Calculated properties

| Crystal | Symmetry | Case | Theory | non-dissociative H2S adsorption energy with the RPBE functional [eV] |
|---|---|---|---|---|
| TmNiB4 | Pbam | (211) surface | RPBE | -0.43 |